Computed values

According to rev-vdW-DF2, NCCHO* dissociation to CHCN* + O* at the (111) surface of copper has a d(C–O) at the transition state for the bond being cleaved of 2.02 Å, a ν$_{imag}$ of the transition state (magnitude, slab frozen) of 406 1/cm, a net QTAIM charge on the adsorbate in the transition state of -1.28 e and a zero-point energy contribution to the forward activation barrier of -0.05 eV.

At the rev-vdW-DF2 level, the reaction CH3C(CH2)C(CH2)(CH3)O* → dmbd* + O* on Ru(0001) (dmbd: 2,3-dimethylbutadiene) shows a d(C–O) at the transition state for the bond being cleaved of 1.80 Å, a ν$_{imag}$ of the transition state (magnitude, slab frozen) of 395 1/cm, a net QTAIM charge on the adsorbate in the transition state of -0.94 e and a zero-point energy contribution to the forward activation barrier of -0.02 eV.